Computed values

Q: What does Boltzmann equation in r2SCAN give for CuAlTeSe (#9)?
A: The r2SCAN coherence fraction κC/(κP + κC) at 300 K is 1.26 %, the ratio of maximum to minimum directional lattice thermal conductivity at 300 K from the Boltzmann transport equation with the r2SCAN functional is 1.17, the lowest directional κL at 300 K (r2SCAN, phonon BTE) is 6.19 W/(m·K), the r2SCAN average phonon linewidth-to-frequency ratio at 300 K is 1.5 % and the κl,avg (300 K, phonon BTE, r2SCAN) is 6.66 W/(m·K).

Task: estimate the r2SCANh result for bismuth zirconium oxide (BiZrO4) (#2).
Answer: calculated smallest valence-to-conduction band separation at the same k-point 2.27 eV, calculated band gap with SOC 2.27 eV and crystallographic density Dx 7.66 g/cc

Task: estimate the a calculation of effective masses (r2SCAN on HSE06's structure, without spin-orbit coupling) result for hafnium zirconium nitride (Hf2ZrN4) (#62).
Answer: energy separation between the highest and second-highest valence bands at the VBM k-point 0.39 eV

Q: What does r2SCAN+rVV10 give for intermetallic Hf2Zn (#139)?
A: The hyperbolic bandwidth is 0.00 eV, the CIE 1976 a,b chroma is 2, the CIELAB lightness is 77, the a* (+ red, − green) is -1, the yellowness (b*) is -2 and the smallest principal plasma frequency ħω_p is 3.33 eV.

Q: What does r2SCAN give for titanium tungsten carbide (Ti3WC4) (#166)?
A: The current spin polarization (I_maj − I_min)/(I_maj + I_min) is 0.00 %, the lowest plasma frequency ωp along any direction is 4.36 eV, the maximum directional plasma frequency ωp,max is 4.39 eV, the ρλ product is 15.5 10⁻¹⁶ Ω m², the ρλ along the best axis is 15.2 10⁻¹⁶ Ω m² and the resistivity–mean free path product along the least favorable axis is 16.2 10⁻¹⁶ Ω m².

Q: What does r2SCAN give for the (010) surface of Sr2CaWO6 (Pmmn) (remark: perhaps lowered by a distortion)?
A: The γ_surf is 0.9 J m-2.

Q: What does r2SCAN+rVV10 give for strontium rhodium antimonide (SrRh2Sb2) (#129)?
A: The enthalpy of formation is -0.8 eV atom⁻¹.

Q: What does r2SCAN+U give for SrFeSbO5 (#15)?
A: The enthalpy of formation is -2.2 eV atom⁻¹.

Task: estimate the r2SCAN result for Hf9W4As (P63/mmc).
Answer: K0 151 GPa

Task: estimate the r2SCAN result for strontium ruthenium boride (SrRuB) (#129).
Answer: electron–phonon coupling constant times mean square phonon energy (r2SCAN, including any spin–orbit correction) 295 meV² and logarithmic average phonon frequency ω_log in r2SCAN, including any spin-orbit correction 17.8 meV

Task: estimate the r2SCAN result for Th3P4-type Nd3Te4.
Answer: crystallographic density Dx 7.16 g/cc, formation energy ΔEcp relative to the most competing phases 58 meV per atom and density of states at the Fermi energy 0.69 per eV per atom
In the lab, it shows a density of 7.41 g/cm³ (cubic, theoretical density).

Q: What does r2SCAN give for lanthanum gallium germanide (La3GaGe3) (#44)?
A: The largest atomic magnetic moment is 0.14 Bohr magnetons, the μ0M is 0.06 T and the absolute value of the spin polarization at EF is 8 %.